Simulation summary

| compound | space group | case | functional | remark | result |
|---|---|---|---|---|---|
| tetragonal Ca$_{3}$Pd$_{2}$ | P4/mbm | neutral B interstitial (B$_{i}$), 30-atom supercell | r²SCAN | - | density of states within about 0.4 eV of the Fermi level 0.460 states/eV per atom |
| monoclinic ordered Fr$_{4}$HgAs$_{1.5}$P$_{0.5}$ | Pm | - | PBEsol | doubtful: the cell isn't fully relaxed | energy of mixing from Fr4HgP2 and Fr4HgAs2 in the R-3m structure 0.494 meV/atom |
| hexagonal TaMo$_{2}$CN$_{2}$(11$\bar{2}$0) surface | P$\bar{6}$m2 | 4.3-Å-thick slab | optB88-vdW | - | calculated band gap 0.00 eV |
| trigonal CoNi$_{3}$Cu$_{2}$(11$\bar{2}$0) surface | P3m1 | 7.4-Å-thick slab | r²SCAN | - | work function 4.29 eV |
| Ti2CrIr | Fm-3m | (110) surface, 8.6 Å film | LDA | - | work function 4.28 eV |
| rhombohedral Ba$_{2}$AuO$_{2}$I | R$\bar{3}$m | neutral Au vacancy defect (VAu), 24-atom supercell | LDA | - | net spin moment of the cell 1.006 μB; largest spin moment on one atom 0.078 μB |
| monoclinic RbTlIn$_{2}$I$_{2}$Cl$_{2}$ | P2/m | - | PBEsol | - | formation energy -0.93 eV per atom |
| AuZnGe | F-43m | - | r2SCAN+SOC | doubtful: it includes the strain energy of another functional's geometry | formation energy -0.08 eV per atom |